Q: What does r2SCAN-D4/SMD//B3LYP-D4 with 12 explicit outer waters give for the aqueous-phase deprotonation step [Mg(C4H4O6)(H2O)5] → [Mg(C4H3O6)(H2O)4]⁻ + H2O + H⁺ (ligand, in any protonation state: L-tartrate) (remark: the same calculation in ωB97M-V/SMD missed its lab check; the method's mean absolute error on like measurements is 2.6 log units)?
A: The pKa value at 25 °C is 8.3.

Q: What does ωB97M-V/C-PCM//B3LYP-D4 with no outer waters and a literature proton hydration energy give for the aqueous deprotonation with ligand loss [Mn(C4H5O6)(H2O)4]⁺ → [Mn(C4H4O6)(H2O)3] + H2O + H⁺ (ligand, in any protonation state: L-tartrate) (remark: the same calculation in ωB97M-V/SMD missed its lab check)?
A: The pKa value at 25 °C is -1.5.

Q: What does PBE0-D3(BJ)/SMD//B3LYP-D4 with no outer waters and a literature proton hydration energy give for the ionization of [Mn(C3H2O4)(H2O)4] in water to its conjugate base [Mn(C3H2O4)(OH)(H2O)3]⁻ and H⁺ (ligand, in any protonation state: malonate) (remark: the same calculation in ωB97M-V/SMD missed its lab check; the method's mean absolute error on like measurements is 4.1 log units)?
A: The pKa value at 25 °C is 15.8.

Q: What does PBE0-D3(BJ)/SMD//B3LYP-D4 with 12 explicit outer waters give for the reaction [Y(HSO4)(H2O)8]²⁺ ⇌ [Y(SO4)(H2O)7]⁺ + H2O + H⁺ in aqueous solution (ligand, in any protonation state: sulfate) (remark: the same calculation in ωB97M-V/SMD missed its lab check; the method's mean absolute error on like measurements is 2.2 log units)?
A: The pKa value at 25 °C is -7.6.

Q: What does ωB97M-V/SMD//B3LYP-D4 with 12 explicit outer waters give for the aqueous deprotonation with ligand loss [Bi(C6H6O7)(H2O)5]⁺ → [Bi(C6H5O7)(H2O)4] + H2O + H⁺ (ligand, in any protonation state: citrate) (remark: this method missed its lab check; the method's mean absolute error on like measurements is 1.6 log units)?
A: The pKa value at 25 °C is 0.5 and the standard molar Gibbs energy of reaction at 25 °C is 3.1 kJ mol⁻¹.

Q: What does ωB97M-V/SMD//B3LYP-D4 with 12 explicit outer waters give for the aqueous equilibrium [Cr(NO3)(H2O)5]²⁺ ⇌ [Cr(NO3)(OH)(H2O)4]⁺ + H⁺ (ligand, in any protonation state: nitrate) (remark: this method missed its lab check; the method's mean absolute error on like measurements is 1.6 log units)?
A: The pKa value at 25 °C is 0.7 and the standard molar Gibbs energy of reaction at 25 °C is 4.3 kJ mol⁻¹.

Task: estimate the LC-ωPBE-D3(BJ)/SMD//B3LYP-D4 with no outer waters and a literature proton hydration energy result for the reaction [Sc(NO3)(H2O)5]²⁺ ⇌ [Sc(NO3)(OH)(H2O)4]⁺ + H⁺ in aqueous solution (ligand, in any protonation state: nitrate) (remark: the same calculation in ωB97M-V/SMD missed its lab check; the method's mean absolute error on like measurements is 4.1 log units).
Answer: pKa value at 25 °C 2.3

Task: estimate the ωB97M-V/SMD//B3LYP-D4 with 12 explicit outer waters plus a DLPNO-CCSD(T) correction found without them result for the aqueous deprotonation with ligand loss [Pb(C2H4NO2)(H2O)3]⁺ → [Pb(C2H4NO2)(OH)(H2O)] + H2O + H⁺ (ligand, in any protonation state: glycinate) (remark: the same calculation in ωB97M-V/SMD missed its lab check; the method's mean absolute error on like measurements is 1.9 log units).
Answer: pKa value at 25 °C 6.8

Q: What does ωB97M-V/SMD//B3LYP-D4 with 12 explicit outer waters give for the aqueous equilibrium [Sb(H3SiO4)(OH)2] + H2O ⇌ [Sb(H2SiO4)(OH)2(H2O)]⁻ + H⁺ (ligand, in any protonation state: silicate) (remark: this method missed its lab check; the method's mean absolute error on like measurements is 1.6 log units)?
A: The pKa value at 25 °C is 9.8 and the standard molar Gibbs energy of reaction at 25 °C is 56.0 kJ mol⁻¹.

Q: What does r2SCAN-D4/SMD//B3LYP-D4 with no outer waters and a literature proton hydration energy give for the aqueous equilibrium [Au(C2H3O2)(H2O)] ⇌ [Au(C2H3O2)(OH)]⁻ + H⁺ (ligand, in any protonation state: acetate) (remark: the same calculation in ωB97M-V/SMD missed its lab check; the method's mean absolute error on like measurements is 4.0 log units)?
A: The pKa value at 25 °C is 3.5.

Task: estimate the LC-ωPBE-D3(BJ)/SMD//B3LYP-D4 with no outer waters and a literature proton hydration energy result for the reaction [La(C2H4NO2)(H2O)8]²⁺ ⇌ [La(C2H4NO2)(OH)(H2O)7]⁺ + H⁺ in aqueous solution (ligand, in any protonation state: glycinate) (remark: the same calculation in ωB97M-V/SMD missed its lab check; the method's mean absolute error on like measurements is 4.1 log units).
Answer: pKa value at 25 °C 14.1

Q: What does r2SCAN-D4/SMD//B3LYP-D4 with no outer waters and a literature proton hydration energy give for the aqueous-phase deprotonation step [MoO2(C2H3O2)(C2H4O2)(OH)(H2O)] → [MoO3(C2H3O2)(C2H4O2)]⁻ + H2O + H⁺ (ligand, in any protonation state: acetate) (remark: the same calculation in ωB97M-V/SMD missed its lab check; the method's mean absolute error on like measurements is 4.0 log units)?
A: The pKa value at 25 °C is -2.8.

Task: estimate the ωB97M-V/SMD//B3LYP-D4 with 12 explicit outer waters result for the conversion of aqueous [Zn(C3H4N2)2(H2O)4]²⁺ to [Zn(C3H4N2)2(OH)(H2O)]⁺ and H⁺ accompanied by loss of 2 H2O molecules (ligand, in any protonation state: imidazole) (remark: this method missed its lab check; the method's mean absolute error on like measurements is 1.6 log units).
Answer: pKa value at 25 °C 8.3 and standard molar Gibbs energy of reaction at 25 °C 47.4 kJ mol⁻¹

Q: What does PBE0-D3(BJ)/SMD//B3LYP-D4 with no outer waters and a literature proton hydration energy give for the reaction [Sc(C3H3O4)(H2O)5]²⁺ ⇌ [Sc(C3H2O4)(H2O)4]⁺ + H2O + H⁺ in aqueous solution (ligand, in any protonation state: malonate) (remark: the same calculation in ωB97M-V/SMD missed its lab check; the method's mean absolute error on like measurements is 4.1 log units)?
A: The pKa value at 25 °C is -2.9.

Q: What does ωB97M-V/SMD//B3LYP-D4 with no outer waters and a literature proton hydration energy give for the aqueous equilibrium [Au(C6H5N3)(H2O)3]³⁺ ⇌ [Au(C6H5N3)(OH)(H2O)2]²⁺ + H⁺ (ligand, in any protonation state: benzotriazole) (remark: this method missed its lab check; the method's mean absolute error on like measurements is 4.1 log units)?
A: The pKa value at 25 °C is -19.2 and the standard molar Gibbs energy of reaction at 25 °C is -109.6 kJ mol⁻¹.

Task: estimate the r2SCAN-D4/SMD//B3LYP-D4 with no outer waters and a literature proton hydration energy result for the reaction [Sn(NH2OH)(H2O)4]²⁺ ⇌ [Sn(NH2OH)(OH)(H2O)2]⁺ + H2O + H⁺ in aqueous solution (ligand, in any protonation state: hydroxylamine) (remark: the same calculation in ωB97M-V/SMD missed its lab check; the method's mean absolute error on like measurements is 4.0 log units).
Answer: pKa value at 25 °C -1.0

Q: What does PBE0-D3(BJ)/SMD//B3LYP-D4 with no outer waters and a literature proton hydration energy give for the aqueous equilibrium [Ag(SO4)(H2O)3]⁻ ⇌ [Ag(SO4)(OH)]²⁻ + 2 H2O + H⁺ (ligand, in any protonation state: sulfate) (remark: the same calculation in ωB97M-V/SMD missed its lab check; the method's mean absolute error on like measurements is 4.1 log units; a structure keeps a stray imaginary mode)?
A: The pKa value at 25 °C is 12.6.

Q: What does LC-ωPBE-D3(BJ)/SMD//B3LYP-D4 with no outer waters and a literature proton hydration energy give for the reaction [Au(C2HO4)(H2O)3]²⁺ ⇌ [Au(C2O4)(H2O)2]⁺ + H2O + H⁺ in aqueous solution (ligand, in any protonation state: oxalate) (remark: the same calculation in ωB97M-V/SMD missed its lab check; the method's mean absolute error on like measurements is 4.1 log units)?
A: The pKa value at 25 °C is -18.8.

Q: What does ωB97M-V/C-PCM//B3LYP-D4 with no outer waters and a literature proton hydration energy give for the aqueous equilibrium [Cd(C4H4O6)(H2O)5] ⇌ [Cd(C4H4O6)(OH)(H2O)2]⁻ + 2 H2O + H⁺ (ligand, in any protonation state: L-tartrate) (remark: the same calculation in ωB97M-V/SMD missed its lab check)?
A: The pKa value at 25 °C is 9.5.

Task: estimate the PBE0-D3(BJ)/SMD//B3LYP-D4 with no outer waters and a literature proton hydration energy result for the aqueous equilibrium [LaCl2(H2O)7]⁺ ⇌ [LaCl2(OH)(H2O)4] + 2 H2O + H⁺ (remark: the same calculation in ωB97M-V/SMD missed its lab check; the method's mean absolute error on like measurements is 4.1 log units).
Answer: pKa value at 25 °C 12.9

Q: What does r2SCAN-D4/SMD//B3LYP-D4 with 12 explicit outer waters give for the aqueous equilibrium [Ce(C5H7O2)(H2O)6]³⁺ + H2O ⇌ [Ce(C5H7O2)(OH)(H2O)6]²⁺ + H⁺ (ligand, in any protonation state: acetylacetonate) (remark: the same calculation in ωB97M-V/SMD missed its lab check; the method's mean absolute error on like measurements is 2.6 log units)?
A: The pKa value at 25 °C is 1.9.

Q: What does ωB97M-V/SMD//B3LYP-D4 with no outer waters and a literature proton hydration energy give for the ionization of [Zr(C2O4)2(H2O)4] in water to its conjugate base [Zr(C2O4)2(OH)(H2O)3]⁻ and H⁺ (ligand, in any protonation state: oxalate) (remark: this method missed its lab check; the method's mean absolute error on like measurements is 4.1 log units)?
A: The pKa value at 25 °C is -0.4 and the standard molar Gibbs energy of reaction at 25 °C is -2.4 kJ mol⁻¹.

Q: What does r2SCAN-D4/SMD//B3LYP-D4 with no outer waters and a literature proton hydration energy give for the aqueous equilibrium [Au(C2H3N3)(H2O)]⁺ ⇌ [Au(C2H3N3)(OH)] + H⁺ (ligand, in any protonation state: 1,2,4-triazole) (remark: the same calculation in ωB97M-V/SMD missed its lab check; the method's mean absolute error on like measurements is 4.0 log units)?
A: The pKa value at 25 °C is 2.8.

Task: estimate the r2SCAN-D4/SMD//B3LYP-D4 with 12 explicit outer waters result for the aqueous equilibrium [Ce(C2H4O2)(OH)(H2O)7]³⁺ ⇌ [Ce(C2H3O2)(OH)(H2O)5]²⁺ + 2 H2O + H⁺ (ligand, in any protonation state: acetate) (remark: the same calculation in ωB97M-V/SMD missed its lab check; the method's mean absolute error on like measurements is 2.6 log units).
Answer: pKa value at 25 °C -2.5

Q: What does ωB97M-V/SMD//B3LYP-D4 with no outer waters and a literature proton hydration energy give for the aqueous deprotonation with ligand loss [Mn(C5H7O2)(H2O)4]⁺ → [Mn(C5H7O2)(OH)(H2O)2] + H2O + H⁺ (ligand, in any protonation state: acetylacetonate) (remark: this method missed its lab check; the method's mean absolute error on like measurements is 4.1 log units)?
A: The pKa value at 25 °C is 11.0 and the standard molar Gibbs energy of reaction at 25 °C is 62.6 kJ mol⁻¹.

Task: estimate the LC-ωPBE-D3(BJ)/SMD//B3LYP-D4 with no outer waters and a literature proton hydration energy result for the ionization of [WO2(C2H3O2)(OH)(H2O)2] in water to its conjugate base [WO2(C2H3O2)(OH)2(H2O)]⁻ and H⁺ (ligand, in any protonation state: acetate) (remark: the same calculation in ωB97M-V/SMD missed its lab check; the method's mean absolute error on like measurements is 4.1 log units).
Answer: pKa value at 25 °C 1.7

Task: estimate the ωB97M-V/C-PCM//B3LYP-D4 with no outer waters and a literature proton hydration energy result for the aqueous equilibrium [Ta(C3H2O4)(C3H3O4)(OH)2(H2O)] ⇌ [Ta(C3H2O4)(C3H3O4)(OH)3]⁻ + H⁺ (ligand, in any protonation state: malonate) (remark: the same calculation in ωB97M-V/SMD missed its lab check).
Answer: pKa value at 25 °C -7.0

Task: estimate the LC-ωPBE-D3(BJ)/SMD//B3LYP-D4 with no outer waters and a literature proton hydration energy result for the ionization of [Y(C6H5O7)(H2O)5] in water to its conjugate base [Y(C6H4O7)(H2O)5]⁻ and H⁺ (ligand, in any protonation state: citrate) (remark: the same calculation in ωB97M-V/SMD missed its lab check; the method's mean absolute error on like measurements is 4.1 log units).
Answer: pKa value at 25 °C 15.3

Task: estimate the r2SCAN-D4/SMD//B3LYP-D4 with 12 explicit outer waters result for the aqueous equilibrium [Zn(C2H7O7P2)(H2O)4]⁺ ⇌ [Zn(C2H6O7P2)(H2O)4] + H⁺ (ligand, in any protonation state: 1-hydroxyethane-1,1-diphosphonate) (remark: the same calculation in ωB97M-V/SMD missed its lab check; the method's mean absolute error on like measurements is 2.6 log units).
Answer: pKa value at 25 °C -0.3

Q: What does LC-ωPBE-D3(BJ)/SMD//B3LYP-D4 with no outer waters and a literature proton hydration energy give for the aqueous equilibrium [Sn(C6H5N3)(H2O)3]²⁺ ⇌ [Sn(C6H5N3)(OH)(H2O)2]⁺ + H⁺ (ligand, in any protonation state: benzotriazole) (remark: the same calculation in ωB97M-V/SMD missed its lab check; the method's mean absolute error on like measurements is 4.1 log units)?
A: The pKa value at 25 °C is 2.9.

Task: estimate the ωB97M-V/SMD//B3LYP-D4 with 12 explicit outer waters result for the aqueous equilibrium [Ce(C2H4NO2)(H2O)7]²⁺ ⇌ [Ce(C2H4NO2)(OH)(H2O)5]⁺ + H2O + H⁺ (ligand, in any protonation state: glycinate) (remark: this method missed its lab check; the method's mean absolute error on like measurements is 1.6 log units).
Answer: pKa value at 25 °C 10.7 and standard molar Gibbs energy of reaction at 25 °C 60.8 kJ mol⁻¹

Q: What does LC-ωPBE-D3(BJ)/SMD//B3LYP-D4 with no outer waters and a literature proton hydration energy give for the ionization of the monoanion [Sn(C6H5O7)(H2O)]⁻ to the dianion [Sn(C6H4O7)(H2O)]²⁻ and H⁺ in aqueous media (ligand, in any protonation state: citrate) (remark: the same calculation in ωB97M-V/SMD missed its lab check; the method's mean absolute error on like measurements is 4.1 log units)?
A: The pKa value at 25 °C is 9.6.